Simulation summary

crystal, space group, system, theory, result, experiment
Ru3IrO8, P2/m, -, r²SCAN, lattice constant a 4.486 Å; lattice constant b 3.133 Å; lattice constant c 8.975 Å; density 8.207 g/cm³; mean distance to the nearest neighbour 1.940 Å; β of the conventional cell 90.03 °, -
monoclinic NiPt3Si4, No. 6, "Ga substitutional on Pt (Ga_Pt) (site 1 of 3), x_Ga = 8.33%", PBE, lattice constant a 5.517 Å; lattice constant b 3.596 Å; lattice constant c 5.925 Å; mean distance from the doped site to its 10 nearest neighbours 2.670 Å; change in volume per atom 0.687 %, -
triclinic Zr8CN7, No. 2, -, PBE, lattice constant a 3.263 Å; lattice constant b 5.648 Å; lattice constant c 10.80 Å, -
cubic ZrN, -, "C substitutional on N (C_N), x_C = 6.25%", r²SCAN, lattice constant a 4.596 Å; mean distance from the doped site to its 6 nearest neighbours 2.281 Å; change in volume per atom 0.527 %, -
orthorhombic W2GeSi3, No. 38, -, PBEsol, lattice constant a 4.569 Å; lattice constant b 4.569 Å; lattice constant c 7.910 Å; density 10.55 g/cm³; mean distance to the nearest neighbour 2.609 Å; shortest distance between two atoms 2.588 Å, -
SnZrSe4, -, "In substitutional on Sn (In_Sn) in a sheet, on 1 of 6 sublattice sites", PBEsol, lattice constant a 3.738 Å; lattice constant b 6.619 Å; height between the outermost atoms 3.338 Å; mean distance from the doped site to its 6 nearest neighbours 2.767 Å; change in area per atom -0.365 %, -
orthorhombic Bi5AlGa4, No. 44, -, PBEsol, lattice constant a 4.489 Å; lattice constant b 22.40 Å; lattice constant c 6.327 Å; density 7.053 g/cm³; mean distance to the nearest neighbour 2.741 Å; shortest distance between two atoms 2.740 Å, -
chalcopyrite InLiTe2, No. 122, "Ni substitutional on Li (Ni_Li), on 1 of 8 sublattice sites", r²SCAN, lattice constant a 6.420 Å; lattice constant c 12.71 Å; mean distance from the doped site to its 4 nearest neighbours 2.561 Å; change in volume per atom -1.925 %, -
hexagonal Mo3TaS8, No. 187, "Cl substitutional on S (Cl_S) (site 1 of 4), on 1 of 24 sublattice sites", r2SCAN+D3(BJ), lattice constant a 3.204 Å; lattice constant c 24.59 Å; mean distance from the doped site to its 3 nearest neighbours 2.514 Å; change in volume per atom -0.154 %, -
MgCdZn2O4, Cm, -, PBE, lattice constant a 12.27 Å; lattice constant b 3.372 Å; lattice constant c 5.837 Å; density 5.145 g/cm³; mean distance to the nearest neighbour 2.020 Å; β of the conventional cell 117.6 °, -
Cu2Sb-type AlMnGe, -, -, PBEsol, lattice constant a 3.849 Å; lattice constant c 5.825 Å; density 5.949 g/cm³; mean distance to the nearest neighbour 2.506 Å; shortest distance between two atoms 2.500 Å, "a = 3.914, c = 5.933 Å (Cu2Sb type), density 5.65 g/cm³ (tetragonal)"
triclinic AlGaAs2, No. 1, "In substitutional on Ga (In_Ga) (site 2 of 2), on 1 of 8 sublattice sites", r²SCAN, lattice constant a 4.032 Å; lattice constant b 6.975 Å; lattice constant c 6.981 Å; mean distance from the doped site to its 4 nearest neighbours 2.606 Å; change in volume per atom 1.403 %, -
rhombohedral BiSb3, No. 160, "Sn substitutional on Sb (Sn_Sb) (next to 6 Sb), on 1 of 21 sublattice sites", PBEsol, lattice constant a 4.355 Å; lattice constant c 22.74 Å; mean distance from the doped site to its 6 nearest neighbours 3.098 Å; change in volume per atom -0.014 %, -
tetragonal Ir3V, No. 139, "Cu substitutional on Ir (Cu_Ir) (site 2 of 2), on 1 of 24 sublattice sites", r²SCAN, lattice constant a 3.820 Å; lattice constant c 7.567 Å; mean distance from the doped site to its 12 nearest neighbours 2.700 Å; change in volume per atom -0.374 %, -
CsCdBr3, P63/mmc, -, PBEsol, lattice constant a 7.620 Å; lattice constant c 6.704 Å, "a = 7.681, c = 6.726 Å (hexagonal)"
chalcopyrite GaAgS2, -, -, PBEsol, lattice constant a 5.667 Å; lattice constant c 10.57 Å; density 4.727 g/cm³; mean distance to the nearest neighbour 2.356 Å; shortest distance between two atoms 2.308 Å, "a = 5.755 Å, density 4.7 g/cm³ (chalcopyrite, 298 K)"